Within optB88-vdW//rev-vdW-DF2, HCO adsorbed on CO-precovered Mo(110) with 12.5 CO per nm² (1.12 nm² surface supercell) (remark: the same calculation in rev-vdW-DF2 missed its lab check on clean surfaces) is found to have an E_f [CH₄(g)/H₂O(g)/H₂(g) reference] of 1.68 eV and a ΔE_ads relative to the clean surface (positive = weaker adsorption) of 1.53 eV.

One impact of a neutral 5 eV H atom on W(110) without adsorbates (perpendicular impact, aimed 0.87 Å laterally from a surface W atom at the very top and 0.84 Å from a deeper W atom 2.1 Å beneath the top, 0 K slab) was studied in r2SCAN molecular dynamics (remark: not checked against measurements; one trajectory, not a mean; leaves out the loss to the electrons, which may be larger), where its number of target bonds broken and not re-formed equals 0.00.